{"formula": "K₂SnSi₃O₉", "sg": "R3", "xc": "HSE06 hybrid DFT", "computed lowest direct bandgap [eV]": 6.05, "computed E_gap with SO coupling [eV]": 5.99, "computed smallest direct gap including spin–orbit coupling (SOC) [eV]": 6.05}
{"formula": "Cs₂Pt(CN)₄", "sg": "Imma", "xc": "r2SCAN meta-GGA", "hole effective mass along a [m₀]": 0.58}
{"formula": "δ-AlO(OH)", "sg": "Pmn2₁", "xc": "r2SCAN meta-GGA", "electron effective mass for density of states calculations [m₀]": 0.40, "effective conduction band density of states (300 K) [cm⁻³]": 6.3e+18, "energy distance from the lowest conduction band to the next [eV]": 3.16, "mh* [m₀]": 2.2, "valence band DOS mass [m₀]": 5.6, "valence band effective density of states Nv at 300 K [cm⁻³]": 3.3e+20}
{"formula": "Sr₂Ag₃Sn", "sg": "Cm", "xc": "r2SCAN meta-GGA", "CIE L*": 82, "a* value": -5, "CIELAB yellow-blue coordinate b*": 3, "metric chroma C*ab": 6}
{"formula": "K₃Tl₂AcO₆", "sg": "C2/m", "xc": "r2SCAN meta-GGA", "avg. Bader vol. (K) [Å^3]": 19.0, "avg. Bader vol. (Tl) [Å^3]": 17.3, "avg. Bader vol. (Ac) [Å^3]": 21.5, "avg. Bader vol. (O) [Å^3]": 15.6}
{"formula": "CdSb₆S₈I₄", "sg": "P1̄", "xc": "r2SCAN+rVV10", "mean Bader charge on cadmium atoms [e]": 1.02, "mean Bader charge on antimony atoms [e]": 1.22, "mean Bader charge on sulfur atoms [e]": -0.83, "mean Bader charge on iodine atoms [e]": -0.43}
{"formula": "Ca2RhIr3Si4", "sg": "P-4m2", "xc": "r2SCAN meta-GGA", "width of the energy range where the principal components of Re ε differ in sign [eV]": 0.00, "mean imaginary part of the interband dielectric function from 800 to 2500 nm": 41}
{"formula": "Sc₃Mo", "sg": "Pnma", "xc": "r2SCAN meta-GGA", "per-atom electron population of the occupied Sc(3d) states": 1.8, "scandium 3d band centre (filled states only, Fermi level at zero) [eV]": -1.36, "per-atom electron population of the occupied Mo(4d) states": 5.9, "molybdenum 4d band centre (filled states only, Fermi level at zero) [eV]": -1.37}